Simulation summary

Within HISS, H_i near a-Al2O3 on β-Ga2O3(-201) (within amorphous Al2O3, 4.7 Å off interface 1, attached to 1 O in charge state q = +1, to 2 Al in charge state q = -1) (remark: one site in one model; shallow levels aren't counted; its depth differs with its charge) is found to have a stable charge across the gap of β-Ga2O3 of 1 e.